compound	theory	calculated min. direct gap [eV]
B1 calcium monotelluride	hybrid DFT (HSE06)	3.53